Mg2GaSbN4(100) in No. 82 | r²SCAN | ionization energy 6.07 eV
BaSr2(AsO4)2 in R-3m, (0001) surface | r²SCAN | ionization energy 5.14 eV
BaPbSi2O6 in Cmcm, (010) surface | r²SCAN | ionization energy 4.58 eV
Ti2Ta2O9 in C2/m, (001) surface | r²SCAN | ionization energy 7.62 eV
K2Hf3O6(O2) in P21/m, (100) surface | r²SCAN | ionization energy 3.83 eV
Na3In2Hf4N8F(0001) in No. 164 | r²SCAN | ionization energy 1.29 eV
O3-NaCoO2 in R-3m, (10-14) surface, no spin | r2SCAN+U | ionization energy 4.44 eV
Ga3GeSbAs2 in Imm2, (010) surface | r2SCAN+rVV10 | ionization energy 4.87 eV
ZnMo2O4(100) in No. 227 | r2SCAN+U | ionization energy 4.28 eV
Zr2RhIrGeTe(100) in No. 25 | r²SCAN | ionization energy 3.55 eV
LiGaGe2Si5As2(001) in No. 11 | r2SCAN+rVV10 | ionization energy 3.24 eV
Na4Ba3Ge2N6(001) in No. 12 | r²SCAN | ionization energy 1.36 eV
CuAl4Sb3Te2(001) in No. 119 | r²SCAN | ionization energy 5.36 eV
HfS2(0001) in No. 194 | r2SCAN+rVV10 | ionization energy 6.94 eV
cubic BAs(110) | r2SCAN+rVV10 | ionization energy 5.30 eV
HgZnO2(100) in No. 119 | r2SCAN+rVV10 | ionization energy 5.50 eV
PdS(101) in No. 131 | r²SCAN | ionization energy 5.70 eV
VO2F(010) in No. 9 | r²SCAN | ionization energy 8.72 eV
RhPS in P213, (100) surface | r2SCAN+rVV10 | ionization energy 5.29 eV
B1 YN(100) | r²SCAN | ionization energy 3.32 eV
NaAgIn2Se4(111) in No. 10 | r2SCAN+rVV10 | ionization energy 5.30 eV
triclinic WO3 in P-1, (001) surface | r²SCAN | ionization energy 8.13 eV
Zn3TiGe2N6(100) in No. 33 | r²SCAN | ionization energy 5.75 eV
Cu3AuO2(111) in No. 214 | r2SCAN+U | ionization energy 5.29 eV